DFT results

crystal & space group & system & observed & theory & result \\
\hline
VWRu & - & (100) slab, ≈8-Å-thick layer & - & DFT (PBEsol) & lattice parameter a 3.029 Å; unit cell dimension b 9.198 Å; mean distance to the closest neighbouring atom 2.465 Å; out-of-plane distance between the outermost atoms 5.928 Å \\
CsH2SI & P2_1/m & tellurium atom occupying an iodine lattice site, sublattice concentration 1/6 & - & DFT (r2SCAN) & lattice parameter a 5.622 Å; unit cell dimension b 10.70 Å; c-axis lattice parameter 5.811 Å; avg. dopant–NN distance (2 neighbors) 2.676 Å; relative change in mean atomic volume -0.119 % \\
HfZr4NbN6 & P3m1 & phosphorus atom occupying a nitrogen lattice site (site 6 of 6), sublattice concentration 1/18 & - & DFT (r2SCAN) & lattice parameter a 3.247 Å; c-axis lattice parameter 15.92 Å; avg. dopant–NN distance (6 neighbors) 2.483 Å; relative change in mean atomic volume 3.144 % \\
CoPTe & P21/c & - & - & DFT (r2SCAN) & lattice parameter a 6.070 Å; unit cell dimension b 5.825 Å; c-axis lattice parameter 6.021 Å; calculated density 7.050 g/cm³; mean distance to the closest neighbouring atom 2.332 Å; lattice angle β of the conventional cell 105.7 ° \\
orthorhombic LaScO3 & Pnma & Cd substituting for Sc, 1 in 8 & - & DFT (r2SCAN) & lattice parameter a 5.829 Å; unit cell dimension b 8.135 Å; c-axis lattice parameter 5.686 Å; avg. dopant–NN distance (6 neighbors) 2.211 Å; relative change in mean atomic volume 1.188 % \\
roquesite (CuInS2) & - & antimony atom occupying an indium lattice site, sublattice concentration 1/8 & - & DFT (r2SCAN) & lattice parameter a 5.547 Å; c-axis lattice parameter 11.17 Å; avg. dopant–NN distance (4 neighbors) 2.651 Å; relative change in mean atomic volume 1.313 % \\
cristobalite-type GeO2 & P4_12_12 & - & a = 4.99, c = 7.06 Å (α-cristobalite type); GeO2 (phase not stated): density 4.25 g/cm³ & DFT (r2SCAN) & lattice parameter a 4.981 Å; c-axis lattice parameter 7.102 Å; calculated density 3.944 g/cm³; mean distance to the closest neighbouring atom 1.749 Å; shortest interatomic distance d_min 1.749 Å \\
TaNbSn4 & I4/mcm & - & - & DFT (r2SCAN) & lattice parameter a 6.904 Å; c-axis lattice parameter 11.40 Å \\
gamma-GaSe & R3m & - & a = 3.75, c = 23.91 Å (rhombohedral, 12 atoms per hexagonal cell, Se-rich, 52 to 53.5 at.% Se) & r2SCAN+D3(BJ) & lattice parameter a 3.754 Å; c-axis lattice parameter 24.06 Å \\
Sc4InAlN6 & Pmm2 & antimony atom occupying a nitrogen lattice site (site 1 of 6), sublattice concentration 1/24 & - & hybrid DFT (HSE06) & lattice parameter a 3.305 Å; unit cell dimension b 4.474 Å; c-axis lattice parameter 9.762 Å; avg. dopant–NN distance (6 neighbors) 2.651 Å; relative change in mean atomic volume 8.995 % \\
Pb8S5Se3 & Cm & - & - & DFT (r2SCAN) & lattice parameter a 18.66 Å; unit cell dimension b 4.278 Å; c-axis lattice parameter 14.20 Å; lattice angle β of the conventional cell 128.5 ° \\
LaNi4Si2 & I4/mcm & - & - & DFT (r2SCAN) & lattice parameter a 7.309 Å; c-axis lattice parameter 7.294 Å; calculated density 7.328 g/cm³; mean distance to the closest neighbouring atom 2.437 Å; shortest interatomic distance d_min 2.329 Å \\
LaPtCu4 & F-43m & gallium atom occupying a platinum lattice site, sublattice concentration 1/4 & - & DFT (r2SCAN) & lattice parameter a 7.179 Å; avg. dopant–NN distance (16 neighbors) 3.014 Å; relative change in mean atomic volume 0.837 % \\
Nb3Mo9Al4 & P-4m2 & - & - & DFT (r2SCAN) & lattice parameter a 5.013 Å; c-axis lattice parameter 9.975 Å \\
SrNiAl2 & R3m & - & - & DFT (r2SCAN) & lattice parameter a 4.247 Å; c-axis lattice parameter 17.04 Å; calculated density 3.750 g/cm³; mean distance to the closest neighbouring atom 2.624 Å; shortest interatomic distance d_min 2.463 Å \\
WReS4 & - & 2D sheet & - & DFT (r2SCAN) & lattice parameter a 6.452 Å; unit cell dimension b 6.458 Å; out-of-plane distance between the outermost atoms 3.538 Å \\
Mo2VReTe8 & Pmm2 & bromine atom occupying a tellurium lattice site (next to 2 Mo and 1 Re), 6.25% Br substitution & - & r2SCAN+rVV10 & lattice parameter a 3.497 Å; unit cell dimension b 14.21 Å; c-axis lattice parameter 6.209 Å; avg. dopant–NN distance (3 neighbors) 2.624 Å; relative change in mean atomic volume 0.272 % \\
Ti4NiGaN2 & P-6m2 & - & - & DFT (r2SCAN) & lattice parameter a 2.967 Å; c-axis lattice parameter 12.95 Å; calculated density 5.852 g/cm³; mean distance to the closest neighbouring atom 2.227 Å; shortest interatomic distance d_min 2.071 Å \\
Ge2As2Te5 & P-3m1 & lutetium atom occupying a tellurium lattice site (next to 3 As), 20% Lu substitution & - & r2SCAN+rVV10 & lattice parameter a 4.087 Å; c-axis lattice parameter 16.55 Å; avg. dopant–NN distance (3 neighbors) 2.733 Å; relative change in mean atomic volume -2.994 % \\
Pb5Se2Te3 & I4/mmm & - & - & hybrid DFT (HSE06) & lattice parameter a 4.524 Å; c-axis lattice parameter 31.85 Å; calculated density 8.031 g/cm³; mean distance to the closest neighbouring atom 3.115 Å; shortest interatomic distance d_min 3.035 Å \\
Ni3Sn-type Ni3In & - & platinum atom occupying an indium lattice site, sublattice concentration 1/6 & - & DFT (PBEsol) & lattice parameter a 5.218 Å; c-axis lattice parameter 4.181 Å; avg. dopant–NN distance (12 neighbors) 2.567 Å; relative change in mean atomic volume -1.399 % \\
AgInHfS4 & Imma & lead atom occupying an indium lattice site, sublattice concentration 1/4 & - & DFT (r2SCAN) & lattice parameter a 7.496 Å; unit cell dimension b 7.687 Å; c-axis lattice parameter 11.10 Å; avg. dopant–NN distance (6 neighbors) 2.805 Å; relative change in mean atomic volume 1.567 % \\
NaC2O2 & P2_1/c & calcium atom occupying a sodium lattice site, sublattice concentration 1/8 & - & DFT (r2SCAN) & lattice parameter a 3.498 Å; unit cell dimension b 6.753 Å; c-axis lattice parameter 10.16 Å; avg. dopant–NN distance (5 neighbors) 2.343 Å; relative change in mean atomic volume -0.891 % \\
ZrCuGeAs & P4/nmm & silver atom occupying a copper lattice site, sublattice concentration 1/8 & - & DFT (r2SCAN) & lattice parameter a 3.722 Å; c-axis lattice parameter 9.746 Å; avg. dopant–NN distance (8 neighbors) 2.651 Å; relative change in mean atomic volume 1.404 % \\